Computed values

With rigid-ion Morse (force field), we obtain for SnZn₂SiO₆ (space group R3) a lowest zone-center optical phonon frequency (negative if imaginary) of 134.8 1/cm.

With PBEsol, we obtain for Ti₅AgCo₄ (space group P4/mmm) a lowest zone-center optical phonon frequency (negative if imaginary) of 53.64 1/cm.

With Stillinger-Weber (force field), we obtain for Zn₃STe₂ (space group Imm2) a lowest zone-center optical phonon frequency (negative if imaginary) of 81.00 1/cm.

With SOGGA, we obtain for PbGaPt₂Ca (space group P4/nmm) a lowest zone-center optical phonon frequency (negative if imaginary) of 37.07 1/cm.

Calculations on Sc₃CAs (space group Cmcm) with PET-OMat-S (machine-learned potential) yield a lowest zone-center optical phonon frequency (negative if imaginary) of 125.8 1/cm.

Calculations on VCo₆Si₄ (space group P6̄m2) with PET-OMat-S (machine-learned potential) yield a lowest zone-center optical phonon frequency (negative if imaginary) of 84.61 1/cm.

Calculations on Cd3In (space group Pm-3m) (+1.6% biaxial strain in the (001) plane) with PBEsol yield a lowest zone-center optical phonon frequency (negative if imaginary) of 55.15 1/cm.

Calculations on Np (space group P4/nmm) (+1.2% biaxial strain in the (001) plane) with PBEsol yield a lowest zone-center optical phonon frequency (negative if imaginary) of 75.11 1/cm.

Calculations on C4H15B11Br6Sn (space group P-1) with rVV10 yield a lowest zone-center optical phonon frequency (negative if imaginary) of 19.10 1/cm.

Calculations on Sn₂Ta₂NiCo₆ (space group P3m1) with MACE-MPA-0 (machine-learned potential) yield a lowest zone-center optical phonon frequency (negative if imaginary) of 50.33 1/cm.

With r²SCAN+D3(BJ), we obtain for BiSb3P4Se4 (space group P1) a lowest zone-center optical phonon frequency (negative if imaginary) of 29.13 1/cm.

With r2SCAN, we obtain for HgZnCdMgS₄ (space group Pmm2) a lowest zone-center optical phonon frequency (negative if imaginary) of 30.71 1/cm.

Calculations on Ti₃AsO₂ (space group P3̄m1) with HSE06 yield a lowest zone-center optical phonon frequency (negative if imaginary) of 137.2 1/cm.

With PET-OMat-S (machine-learned potential), we obtain for RuCuSi₂ (space group P4/mmm) a lowest zone-center optical phonon frequency (negative if imaginary) of 17.77 1/cm.

With MACE-MPA-0+D3(BJ) (machine-learned potential), we obtain for InSbS₃ (space group P3m1) a lowest zone-center optical phonon frequency (negative if imaginary) of 52.38 1/cm.

Calculations on Ta4ReWMnCu (space group Pmm2) with PET-OMat-S (machine-learned potential) yield a lowest zone-center optical phonon frequency (negative if imaginary) of 55.01 1/cm.